Calculated properties

crystal & case & theory & remark & 0 K thermochemical threshold energy [eV] \\
\hline
gas-phase ion-pair formation e⁻ + Fe(CO)3(py) → Fe(CO)2(py)⁻ + CO⁺ + e⁻ & py: pyridine & ωB97M-V//ωB97X-D3(BJ) & not checked against measurements; a ground state's spin is unsure; spin-contaminated & 14.60 \\